Formula, Symmetry, Case, Functional, Remark, Result
O vacancy in a-In2O3, -, "sample #1, 180 atoms", r²SCAN, a learned potential made the glass; not checked against measurements, "arithmetic mean of the locally relaxed energies at all O sites, relative to the lowest-energy form found, at charge +2 1.24 eV; standard deviation of the energy over all O sites at charge +2, each only locally relaxed 0.65 eV"
hydrolytic Si–N scission mediated by aqueous H3PO4 in a Si(NHSiH3)2(NH2)-NH2 cluster representing silicon nitride, -, "explicit solvation by 3 further H2O, 1 mol dm⁻³ etchant, by an associative mechanism", LC-ωPBE-D3(BJ)/SMD//B3LYP-D4, this method missed its lab check, "relative free energy of the product complex (PC) at 25 °C, with the sum of the isolated reactants set to zero -77.4 kJ/mol"
cubic diamond (C), -, "V(C)–O(C) center, charge 0, spin 1, about C3v symmetry, nucleus: C with 4 C at 1.53 to 1.55 Å, 2.44 Å from the atom with the most spin, mean of 3 alike", r2SCAN on HSE06 geometries, in a test radical the isotropic part was over 25% off the all-electron value, ¹³C Fermi contact term a 14.9 MHz; dipolar ¹³C hyperfine coupling constant T (A∥ = a_iso + 2T) 1.89 MHz
α-quartz SiO2, #154, "V(O)–Hf(Si) center, spin magnetic moments of 0 and 1 μB in charge states 0 and -1, respectively", HSE, the same atoms are lower as another defect; such values missed their lab check, emission FWHM at 0 K for hole capture in charge state -1 0.60 eV
InGaZnO4 in the amorphous phase, -, "In atom (bonded to 5 O at 2.01 to 2.36 Å), no defects, quench #4", LAK on r2SCAN geometries, "such values missed their lab check, which had only other elements; a learned potential made the glass", ¹¹⁵In NQCC (C_Q) -249 MHz
hydroxylated β-Ga2O3(010) (initially 5.8 terminal and 5.8 bridging OH/nm²) with 11.6 OH/nm² replaced by F, -, "reaction OH(surface) + 1/2 F2(g) → F(surface) + 1/2 O2(g) + 1/2 H2(g), 1.37 nm² supercell", HSE06//r2SCAN+rVV10, "not checked against measurements; a rebuilt layer, which a real surface needn't reach", "coverage-averaged reaction energy, 0 → this coverage -0.44 eV"
clean RuAl(110) surface, -, "surface Ru atom (bonded to 6 Al and 4 Ru, and to Si and Cl of the adsorbate; 0.2 Å above the adsorbate-free surface's top heavy atom; one of 2 alike) beside reacted Si2Cl6 (split into Cl3Si2 (on Ru) and 3 × Cl (on Al and Ru)), surface coverage 1.00 nm⁻²", r2SCAN+rVV10, other products may be lower, shortest Ru-Al bond distance 2.58 Å; length of the longest ruthenium–aluminum bond 2.74 Å; lower end of the Ru–Ru bond-length range 2.91 Å; largest bond length d(Ru–Ru) 3.14 Å; substrate–adsorbate bond distance d(Ru–Si) 2.37 Å; substrate–adsorbate bond distance d(Ru–Cl) 2.48 Å
gas-phase dissociative ionization e⁻ + GaMe(OAc) → GaMe⁺ + OAc + 2 e⁻, -, -, ωB97M-V//ωB97X-D3(BJ), not checked against measurements, thermochemical onset at 0 K 10.91 eV
"Si(110), with one H on each top Si atom", -, "GeH4 adsorbed, 1.25 nm² cell", rev-vdW-DF2//r2SCAN+rVV10, not checked against measurements, molecular adsorption energy (negative if bound) -0.15 eV
"amorphous Si3N4 with 4.3 NH2 and 4.3 NH per nm², carrying the product of Ru(chd)(CO)3 → Ru(chd)(CO)2* + CO", -, "H2 adsorbed, surface cell area 1.16 nm²", r2SCAN+rVV10, one patch of a glass that a learned potential made; the slab has a lower form, "adsorption-induced change in cell dipole moment, positive with the positive end outward 0.43 e Å; zero-point energy correction to the adsorption energy 0.07 eV; entropy change upon adsorption within the harmonic approximation, T = 250 °C, p = 1 bar -79 J/(mol K)"
clean GaN(10-10) surface, -, "neutral Ca atom on Ga's site, 1.32 nm² supercell", RPBE//r2SCAN+rVV10, r2SCAN+rVV10 missed its lab check, "segregation energy from the sixth atomic layer to the second atomic layer, negative if favourable -0.40 eV; E(layer 3) − E(layer 6) -0.54 eV; segregation energy from layer 6 to layer 4, negative if favorable -0.13 eV"
GaN, -, "Ga(i), q = +3", r²SCAN, such values missed their lab check, "N 1s ΔBE (initial state, defective minus perfect crystal, 3-atom average at 1.9 Å from the defect center) 1.97 eV; N 1s ΔBE (initial state, defective minus perfect crystal, 3-atom average at 2.5 Å from the defect center) 1.68 eV; N 1s ΔBE (initial state, defective minus perfect crystal, 3-atom average at 3.8 Å from the defect center) 1.08 eV"